Calculated properties

[LAK on r2SCAN geometries] Zn2SnO4 (P4122) with Cl on 6.25% of the O sites (3.1×10²¹ cm⁻³), periodic array of neutral dopants, site beside 3 Zn and 1 Sn, at the undoped r2SCAN lattice, no spin-orbit coupling (remark: not checked against measurements): band velocity relative to the undoped band's (corrected for the array's band folding, at the Fermi surface) = 0.94, spectral weight kept by the unfolded band (at the Fermi surface) = 90 %, share of the band on Cl (at the Fermi surface) = 3.6 %, share of the band on the replaced atom before doping (at the Fermi surface) = 3.4 %
[BEEF-vdW on rev-vdW-DF2 geometries] bare Ir(111), ordered monolayer of the carboxylic acid C7H6O2 (R-COOH → RCOO* + ½ H2, R = phenyl) (remark: not checked against measurements; a thicker slab probably binds a little more strongly; a small difference, which magnifies errors): reaction energy per added molecule (on going from 3.93 to 4.49 per nm², negative if favourable) = 0.1 eV, reaction energy per added molecule (on going from 4.49 to 5.24 per nm², negative if favourable) = 0.0 eV
[DD-PBE0 on HSE06 geometries] corundum (Al2O3), La_{Al}-Cl_{O} complex, charge 0, spin 1/2, about C1 symmetry, nucleus: Al with 6 O at 1.85 to 2.11 Å, 2.95 Å from the atom with the most spin (remark: this charge is never the stable one; the isotropic part lacks core polarization): isotropic ²⁷Al hyperfine coupling a = 545 MHz, axial ²⁷Al hyperfine coupling b (A∥ = a + 2b) = 16.5 MHz
[PBEsol on r2SCAN+rVV10 geometries] tetragonal BaTiO3 with Sc replacing Ti at the 180° domain wall on (100), epitaxially strained to SrTiO3 (a and b fixed), charge state q = -1, defect at fractional coordinates (0.5, 0.5, 0.5) of the non-polar parent cell, one defect per 65 Å² of wall, planar wall motion (remark: not checked against measurements; uncorrected for its images' field, which can attract the wall): barrier for the wall to step through the defect (easier direction) = 0.165 eV, barrier for the wall to step through the defect (harder direction) = 0.165 eV, highest overall climb for the wall to pass the defect (easier direction) = 0.365 eV, highest overall climb for the wall to pass the defect (harder direction) = 0.366 eV
[HSE] an O vacancy in amorphous In-Nb oxide (In:Nb = 5:1) (remark: a learned potential made the glass; not checked against measurements; only 5 of 12 sites gave a value; in r2SCAN it would probably ionise first at most sites; a larger cell would probably lower r2SCAN's barrier at most sites): standard deviation over sites of the lowest single-hop barrier (charge 0, the vacancy moves) = 0.33 eV
[r2SCAN+rVV10] clean W(110) surface, gain peak (mostly the C-O stretch of O bonded to C and W; the higher in wavenumber of 2 such) in the infrared difference spectrum (after less before, reacting groups only, field normal to the surface, 20 cm-1 line width) of the step Ru(dmbd)(CO)3 → Ru(dmbd)(CO)2* + CO* (dmbd = 2,3-dimethylbutadiene), computational cell 1.1 nm² in area (remark: not checked against measurements; the product may have lower forms): infrared intensity gained (per cell, as that of one line of the same height) = 12 km/mol
[r2SCAN with HSE06 band edges] rutile GeO2 [P42/mnm], vanadium (V, which isn't a vacancy) on Ge's site (remark: this method missed its lab check): highest stable charge = 1 e, lowest stable charge = -1 e
[harmonic transition-state theory on RPBE//rev-vdW-DF2] the reaction Al(N(CH3)2)3* → Al(N(CH3)2)2* + N(CH3)2* on Al/Ni-terminated NiAl(110) precovered with 3.0 CH2CHCH2 per nm², 1.64 nm² cell (remark: the layer rearranges into a higher form than its reference, and a lower one may exist; may be too fast, as any rise to the separated fragments isn't counted; the reactant is unbound in this method, so this means little): log10 of the forward rate constant in s⁻¹ (200 °C) = 3.7, log10 of the forward rate constant in s⁻¹ (300 °C) = 5.5, log10 of the forward rate constant in s⁻¹ (400 °C) = 6.7
[LAK on r2SCAN geometries] amorphous In-Ga-Zn oxide (In:Ga:Zn = 1:2:1), O atom (bonded to 1 In, 1 Ga and 1 Zn; 3.59 Å from the defect) at an O vacancy (charge +2; the missing O was bonded to 1 In, 1 Ga and 1 Zn; nearest metals In at 2.1 Å, Zn at 2.3 Å, Ga at 2.6 Å, Ga at 3.7 Å and Ga at 3.9 Å) (remark: such values missed their lab check; a learned potential made the glass): quadrupole coupling C_Q of ¹⁷O = 5.51 MHz
[r²SCAN] amorphous InGaZnO_x (In/Ga/Zn molar ratio 1/1/2), O atom (bonded to 2 In and 1 Ga; to 2 In, 1 Ga and 1 Zn without the defect; 2.61 Å from the defect) at an O vacancy holding one H (charge -1; as H on metal; the missing O was bonded to 1 In, 1 Ga and 2 Zn; nearest metals In at 2.0 Å, Zn at 2.0 Å, Zn at 2.1 Å, Ga at 2.2 Å and Zn at 3.4 Å) (remark: such values missed their lab check; a learned potential made the glass; metals trap two of the electrons, and in HSE06 such forms are almost never as stable as charge +1): quadrupole coupling C_Q of ¹⁷O = 4.26 MHz, field-gradient asymmetry η = 0.38
[unimolecular rate theory on CCSD(T)//PBE0-D3(BJ)] gaseous Ru(PF3)5, 10 Pa in 100 Pa of N2 (remark: the same calculation in ωB97M-V missed its lab check on main-group rates): log10 of an upper bound on the total one-step unimolecular decomposition rate in s⁻¹ (200 °C) = 0.0
[r2SCAN with a full core hole] amorphous InGaZnO4 (a-InGaZnO4), O atom (neighbours Ga at 1.85 Å (which has 4 O), In at 2.06 Å (5 O), In at 2.13 Å (6 O)), pristine structure from quench run 5, 1 eV line broadening, absolute energy scale set by the measured peak of ZnO (remark: not checked against measurements; a learned potential made the glass): peak cross-section of the O K-edge absorption (1st of 2 peaks) = 1.02 Mb, peak cross-section of the O K-edge absorption (2nd of 2 peaks) = 0.79 Mb
[r2SCAN+rVV10] Si(110):H (1 H per top Si), etch step (*Si)(*SiH)2Si• + CF3I(g) → (*Si)(*SiH)2SiI + CF3(g) (the dangling bond taking I from CF3I), simulation box with 1.25 nm² in-plane area (remark: the saddle may be that of another motion): change in the cell's outward dipole (at the transition state, from the surface before the step) = 0.01 e Å, Hirshfeld charge of the reacting Si atom (at the transition state) = 0.01 e, Hirshfeld charge of the reacting C atom (at the transition state) = 0.26 e, Hirshfeld charge of the reacting I atom (at the transition state) = 0.07 e
[ωB97M-V//ωB97X-D3(BJ)] product complex for the gas-phase ligand-exchange reaction MoO2Br2 + GeH4 → MoH(O)2Br + GeH3Br, total electron spin 0 (remark: not checked against measurements): enthalpy at 298 K relative to the separated reactants = 35.6 kJ/mol
[HSE06 on r2SCAN geometries] gallium zinc oxide (amorphous, 2 Ga per 1 Zn), O atom (bonded to 3 Ga and 1 Zn; 2.91 Å from the defect) at an O vacancy holding one H (charge +1; as H on metal; the missing O was bonded to 2 Ga and 1 Zn; nearest metals Ga at 1.7 Å, Zn at 2.0 Å, Ga at 2.5 Å, Zn at 2.9 Å and Ga at 3.1 Å) (remark: such values missed their lab check; a learned potential made the glass; includes a lasting rearrangement of the glass): quadrupole coupling C_Q of ¹⁷O = -3.59 MHz
[rev-vdW-DF2] bare Al(111) surface, ordered monolayer of the alkyne C8H6 (R-C≡CH → RCC* + ½ H2, R = phenyl), surface density 3.63 molecules per nm², 1 in each cell (remark: this kind of calculation missed its lab check): monolayer thickness (from the uncoated surface's top atom to the molecules', not counting H) = 5.8 Å
[G0W0@ωB97X-D3(BJ)//ωB97X-D3(BJ)] gaseous HfEt(NMe2)2, name: bis(dimethylamido)(ethyl)hafnium (remark: not checked against measurements): binding energy of occupied level 13 (counted from the highest, with levels of like energy grouped) = 14.7 eV, binding energy of occupied level 14 (counted from the highest, with levels of like energy grouped) = 15.0 eV, binding energy of occupied level 15 (counted from the highest, with levels of like energy grouped) = 15.4 eV, binding energy of occupied level 16 (counted from the highest, with levels of like energy grouped) = 15.4 eV, binding energy of occupied level 17 (counted from the highest, with levels of like energy grouped) = 16.0 eV, binding energy of occupied level 18 (counted from the highest, with levels of like energy grouped) = 19.4 eV
[HSE] C on O's site with added H near the interface of amorphous SiO2 on amorphous InGaZnO4, 2.5 Å into the amorphous InGaZnO4 from interface 2 (remark: one site in one model; includes a wider rearrangement of the stack; its depth differs with its charge; not checked against measurements): binding energy (positive if bound) relative to a free H atom (charge +1 before and after) = 3.97 eV, binding energy (positive if bound) relative to a free H atom (charge 0 before and after) = 2.93 eV, binding energy (positive if bound) relative to a free H atom (charge -1 before and after) = 4.31 eV
[rev-vdW-DF2] NiCp(NO) adsorbed on Si-terminated NiSi2(111) precovered with 15.6 Si per nm², slab area 1.15 × 10⁻¹⁴ cm² per cell (remark: the surface itself rearranges): N-O bond length within the adsorbate = 1.50 Å
[r2SCAN+rVV10] wurtzite-structure ZnO containing 25 at.% sodium and 25 at.% indium relative to total cations, unstressed, disorder represented by a single Zn24Na12In12O48 quasirandom cell: mean Born effective charge of O (perpendicular to c) = -2.00 e, mean Born effective charge of O (along c) = -2.11 e
[HSE06 on r2SCAN geometries] amorphous InGaZnO_x (In/Ga/Zn molar ratio 10/1/1), In atom (bonded to 5 O at 2.06 to 2.28 Å), no defects, quench #7 (remark: such values missed their lab check, which had only other elements; a learned potential made the glass): quadrupole coupling C_Q of ¹¹⁵In = 231 MHz
[HSE] tetragonal SrTiO3 [#140], Zn_{Ti} center, charge -1, spin 1/2, about C1 symmetry, nucleus: O with 1 Ti at 1.96 Å, 1 Zn at 2.15 Å and 3 Sr at 2.51 to 3.01 Å, with the most spin (remark: this charge is never the stable one; some of the distortion may be the host's own): isotropic ¹⁷O hyperfine coupling a = -38.7 MHz, axial ¹⁷O hyperfine coupling b (A∥ = a + 2b) = -82.3 MHz, quadrupole coupling eQVzz/h of ¹⁷O = -10.0 MHz, field-gradient asymmetry η = 0.20, net spin on the atom (in its Voronoi cell) = 0.525 electrons, net s spin on the atom (in its PAW sphere) = 0.009 electrons
[DD-PBE0 on HSE06 geometries] 4H-SiC [P63mc], Al on Si's site next to B on C's site, 4H polytype, charge -1, spin 1/2, on the hexagonal site of Si and the quasi-cubic site of C, about Cs symmetry, nucleus: C with 3 Si at 1.85 to 1.86 Å and 1 Al at 1.96 Å, 3.27 Å from the atom with the most spin, mean of 2 alike: isotropic ¹³C hyperfine coupling a = 10.2 MHz, axial ¹³C hyperfine coupling b (A∥ = a + 2b) = 4.86 MHz, net spin on the atom (in its Voronoi cell) = 0.043 electrons
[binary-encounter-Bethe (BEB) theory on Hartree-Fock orbitals with an ωB97M-V threshold] gaseous Te(tBu)Cl, name: (tert-butyl)chlorotellurium (remark: not checked against measurements): total electron-impact ionization cross section at 70 eV = 18.6 Å², total electron-impact ionization cross section at 100 eV = 17.7 Å², total electron-impact ionization cross section at 200 eV = 13.6 Å², total electron-impact ionization cross section at 500 eV = 7.77 Å², total electron-impact ionization cross section at 1000 eV = 4.66 Å²
[r²SCAN] monoclinic (P21/c) Hf0.25Zr0.75O2 with Ga on 12.5% of the cation sites and compensating vacancies on 3.12% of the O sites, stress-free, one quasi-random Zr21Hf7Ga4O62 cell (remark: not checked against measurements): shortest edge of the pseudocubic cell = 5.123 Å, middle edge of the pseudocubic cell = 5.166 Å, longest edge of the pseudocubic cell = 5.316 Å
[a mean-field microkinetic model on RPBE//rev-vdW-DF2 (worse than guessing on published processes)] thermal NiSi ALD on the Ni/Si-terminated (111) face of NiSi with (η⁵-C5H5)Ni(NO) in the first half-cycle and Si2H6 in the second, doses: 10 Pa for 2 s then 100 Pa for 10 s, with 5 s purges (remark: this model missed its lab check; the model has no sink for the precursor's carbon, so any that stays limits growth; saturation is unsure, as dense layers rebuild the surface; no growth of NiSi, with solid Si3N4 favoured; that may be false, as this functional puts deposition too far uphill): net Ni growth per cycle (200 °C) = 0.013 atoms/nm², net Si growth per cycle (200 °C) = 0.00 atoms/nm²
[r2SCAN+rVV10] non-crystalline La2Si2O7, one Kr atom, transition state at a single cell's bottleneck: centre to nearest atom of the empty glass 1.67 Å, shortest guest–glass separation Kr···O 2.85 Å (remark: a learned potential made the glass; bonds of the glass change; a lower path may be missing; the top is approximate, as no saddle converged): Bader charge of Kr = 0.02 e, largest displacement of an atom of the glass = 1.62 Å, strain energy of the glass = 2.32 eV
[optB88-vdW//rev-vdW-DF2] Zn–(Me-amd) bond cleavage in Zn(Me-amd)(C2H5)* on Co(0001), giving Zn(C2H5)* + Me-amd*, Me-amd: N,N'-dimethylacetamidinate (remark: the same calculation in rev-vdW-DF2 missed its lab check; no saddle, as the path falls straight to the products; a reactant or product has no intact minimum): energy of the proposed path's top relative to the gas-phase reactant = -2.29 eV
[r2SCAN+rVV10] short-circuited capacitor of tetragonal P4mm PbZr0.5Ti0.5O3(001) with O-terminated IrO2(101) electrodes, 11 cation planes thick, ending in (Zr,Ti)O2, ordered alloy, rutile IrO2 strained to fit the film, abrupt single-domain model, at the interface that the polarization points toward (remark: not checked against measurements; the electrode is strained by up to 5.9%; an electrode reconstructed; the film reconstructed here): areal density of contacts from the film's Ti to the electrode's O = 3.1 per nm², shortest length of contacts from the film's Ti to the electrode's O = 1.78 Å, mean length of contacts from the film's Ti to the electrode's O = 1.82 Å, areal density of contacts from the film's Zr to the electrode's O = 5.2 per nm², shortest length of contacts from the film's Zr to the electrode's O = 1.98 Å, mean length of contacts from the film's Zr to the electrode's O = 2.18 Å
[DD-RSH-CAM] MgZnSe2 [P-4m2], Cd on Mg's site, an ordered alloy (remark: a charge may not be stable): transition level above valence band (+2/0) = 0.05 eV, transition level below conduction band (+2/0) = 3.70 eV
[HSE06 on r2SCAN+rVV10 geometries] wurtzite-structure AlN containing 8.33 at.% lithium and 8.33 at.% tantalum relative to total cations, unstressed, disorder represented by a single Al40Li4Ta4N48 quasirandom cell (remark: this method missed its lab check): calculated band gap (counting any defect levels) = 1.9 eV
[DFT-LDA] bilayer of α-In2Se3-type In2Te3 (fourfold side down) in AbBcA CbBaC stacking, sites labeled bottom to top, uppercase for anions and lowercase for cations (remark: not checked against measurements; rough, as the gap is nearly or fully closed; a layer's own planes slip at some shifts, so it may keep its form only by symmetry): valence band maximum relative to the vacuum above = -5.619 eV, conduction band minimum relative to the vacuum above = -5.579 eV